Simulation summary

ωB97M-V//ωB97X-D3(BJ) gives the I⁻ + CoOI⁺ (rearranged) ion-pair channel of gas-phase CoOI$_{2}$ under electron impact (remark: not checked against measurements; a ground state's spin is unsure) a thermochemical threshold E$_{th}$(0 K) of 6.90 eV.